Q: What does HISS + one-dimensional multiphonon theory with HSE06 coupling give for a vacancy on the germanium sublattice paired with silicon-site antimony in zinc blende Si0.5Ge0.5 (an ordered alloy, net spin 1 μB at charge 0 and 0 μB at charge -1) (remark: the same atoms are lower as another defect; may be a broken-symmetry spin state; it has rearranged away from the named sites; a lower electronic state was found; the carrier changes its orbital on the way; a real capture probably passes through an excited state; one vibration describes it poorly; from an extrapolated curve; such values missed their lab check badly, and real capture can be far faster)?
A: The direct non-radiative multiphonon capture cross-section for electrons at 300 K, defect initially in charge state 0 is 6.2e-22 cm².

Task: estimate the DD-r2SCAN + one-dimensional multiphonon theory with HSE06 coupling result for an oxygen–gallium divacancy in indium gallium zinc oxide InGaZnO4 in P2/m, no. 10 (with its cations ordered, on the O site with 2 Ga + 2 Zn neighbours at a mean 1.99 Å, net spin 1 μB at charge 0 and 0 μB at charge -1) (remark: such values missed their lab check badly, and real capture can be far faster).
Answer: direct non-radiative multiphonon capture cross-section for electrons at 300 K, defect initially in charge state 0 7.8e-19 cm²